Calculated properties

Fe-Pt-Ni compound FePt2Ni (P4/mmm, tetragonal), -2.25% [001] uniaxial strain, lateral dimensions fixed | MACE-MPA-0 (machine-learned potential) (remark: without LO-TO splitting) | maximum zone-center phonon frequency (no LO-TO splitting) 225 cm-1
Mg2H2O3 (P-3m1, trigonal), uniaxial [11-20] strain of -3% | vdW-DF-cx | cell volume per atom 8.5 Å3/atom
Mg3TaN3 (Cmcm), +2% biaxial strain in the (100) plane | DFT (PBEsol) | min. optical phonon freq. at Γ (imag. as negative) 38.33 cm-1
Ti-Mo-Co compound Ti4MoCo5 (P4/mmm, tetragonal) | DFT (PBEsol) | net magnetization 0.05 μ_B/atom